Computed values

| formula | space group | method | electron effective mass [electron masses] |
|---|---|---|---|
| HfPtSi | F-43m, No. 216 | PBEsol | 1.05 |
| Pb₃MgSnS₅ | R3m, No. 160 | r2SCAN | 0.28 |
| Mg3Cd2ZnTe6 | P3m1 | PBEsol | 0.12 |
| Cd6Se3TeS2 | P31m | HISS | 0.14 |